Computed values

Q: What does SG4 give for a Zn dopant on an Al site (site 1 of 3) in Al4Ag3MgCa2 in C222 (1 of 12 replaced)?
A: The average DOS within approximately ±0.4 eV of the Fermi level is 0.492 states/eV per atom.

Task: estimate the DFT (PBEsol) result for a Se dopant on a Te site (site 3 of 3) in La6GeTe5 in C2/m (1 of 15 replaced).
Answer: average DOS within approximately ±0.4 eV of the Fermi level 0.564 states/eV per atom

Q: What does TM give for a Ti dopant on a Zr site in AgZrHf in I4mm (1 of 9 replaced)?
A: The average DOS within approximately ±0.4 eV of the Fermi level is 0.592 states/eV per atom.

Task: estimate the optPBE-vdW result for a neutral N interstitial defect in Bi3In3Zr10 in P-62m (simulation box of 32 atoms).
Answer: average DOS within approximately ±0.4 eV of the Fermi level 0.718 states/eV per atom

Task: estimate the DFT (r2SCAN) result for a Ni dopant on a Si site in ZnHf2Si in P-1 (1 of 8 replaced).
Answer: average DOS within approximately ±0.4 eV of the Fermi level 0.605 states/eV per atom

Task: estimate the DFT (LDA) result for Al5NiY in P4/mmm.
Answer: average DOS within approximately ±0.4 eV of the Fermi level 0.322 states/eV per atom

Task: estimate the DFT (r2SCAN) result for Co2ZrY in P4/mmm.
Answer: average DOS within approximately ±0.4 eV of the Fermi level 0.475 states/eV per atom, spin polarisation of the electronic states near the Fermi level 35.54 % and highest spin moment of any atom 1.339 μB

Q: What does DFT (r2SCAN) give for a Lu dopant on an Y site in Pt9Y2Sb in P4/mmm (1 of 4 replaced)?
A: The average DOS within approximately ±0.4 eV of the Fermi level is 0.478 states/eV per atom.

Q: What does DFT (r2SCAN) give for a Ba dopant on a Sr site in Ga4Ir2RuSr in R-3m (1 of 4 replaced)?
A: The average DOS within approximately ±0.4 eV of the Fermi level is 0.389 states/eV per atom.

Q: What does DFT (PBEsol) give for Si substituting for Al (next to 2 Al) in Y3CuAl3 in P-1 (1 in 12)?
A: The average DOS within approximately ±0.4 eV of the Fermi level is 0.836 states/eV per atom.

Q: What does r2SCAN+SOC give for a neutral Si-site vacancy in Rh2SrSiAs in I4mm (simulation box of 25 atoms)?
A: The average DOS within approximately ±0.4 eV of the Fermi level is 0.427 states/eV per atom.

Q: What does BLYP give for a Sn dopant on an Al site (site 1 of 3) in Al2Ti in Cmmm (1 of 24 replaced)?
A: The average DOS within approximately ±0.4 eV of the Fermi level is 0.481 states/eV per atom.

Task: estimate the vdW-DF-cx result for Sc6As4SeS in C2.
Answer: average DOS within approximately ±0.4 eV of the Fermi level 0.341 states/eV per atom

Task: estimate the DFT (PBEsol) result for Ba4Sn3Ge9 in Cm.
Answer: average DOS within approximately ±0.4 eV of the Fermi level 0.428 states/eV per atom, modulus of rigidity (Hill average) 30.22 GPa, VRH-averaged elastic modulus E 74.74 GPa, ω_max(Γ) of the simulation cell 208.5 cm-1, energy of mixing ΔE_mix (reference states: BaGe3 and BaSn3, both in space group I4/mmm) 8.088 meV/atom and VRH Poisson's ratio 0.236

Q: What does r2SCAN+SOC give for Au8Cu7Mo in Fmmm (close pair)?
A: The average DOS within approximately ±0.4 eV of the Fermi level is 0.375 states/eV per atom.

Q: What does DFT (PBEsol) give for a Ta dopant on a Sc site in Pt9Sc2Y in P4/mmm (1 of 4 replaced)?
A: The average DOS within approximately ±0.4 eV of the Fermi level is 0.522 states/eV per atom.